First-principles data

CoSnS$_3$ (#161), ISPIN = 1 by rSCAN (remark: doubtful: it includes the strain energy of another functional's geometry) -> energy relative to the ferromagnetic start 309.9 meV per Co atom
ThCr2Si2-type BaCo$_2$As$_2$, ISPIN = 1 by PBEsol (remark: doubtful: it includes the strain energy of another functional's geometry) -> energy relative to the ferromagnetic start 1.33 meV per Co atom
spinel Co$_2$SiO$_4$, ISPIN = 1 by SCAN (remark: doubtful: it includes the strain energy of another functional's geometry) -> energy relative to the ferromagnetic start 1011 meV per Co atom
Co3InN (Pm-3m), no spin by PBE (remark: doubtful: it includes the strain energy of another functional's geometry) -> energy relative to the ferromagnetic start 66.55 meV per Co atom
NbWCo$_6$ (#187), ISPIN = 1 by LDA (remark: doubtful: it includes the strain energy of another functional's geometry) -> energy relative to the ferromagnetic start -4.65 meV per Co atom
CoPd (#25), ferromagnetic (010) planes stacked antiferromagnetically by SCAN (remark: doubtful: it includes the strain energy of another functional's geometry) -> energy relative to the ferromagnetic start 234.0 meV per Co atom
Co3Pd (Imm2), no spin by TPSS (remark: doubtful: it includes the strain energy of another functional's geometry) -> energy relative to the ferromagnetic start 380.3 meV per Co atom
CoAg$_2$Al$_2$ (#166), ferromagnetic (11$\bar{2}$0) planes stacked antiferromagnetically by LAK (remark: doubtful: it includes the strain energy of another functional's geometry) -> energy relative to the ferromagnetic start 14.62 meV per Co atom
cubic perovskite SrCoO$_3$, ferromagnetic (001) planes stacked antiferromagnetically by AM05 (remark: doubtful: it includes the strain energy of another functional's geometry) -> energy relative to the ferromagnetic start 96.10 meV per Co atom
calcite-type CoCO$_3$, ISPIN = 1 by LDA -> energy relative to the ferromagnetic start 168.6 meV per Co atom
fcc Co, ferromagnetic (111) planes stacked antiferromagnetically by PBE (remark: doubtful: it includes the strain energy of another functional's geometry) -> energy relative to the ferromagnetic start 185.2 meV per Co atom
orthorhombic Co$_2$Si, ISPIN = 1 by LDA (remark: doubtful: it includes the strain energy of another functional's geometry) -> energy relative to the ferromagnetic start 2.82 meV per Co atom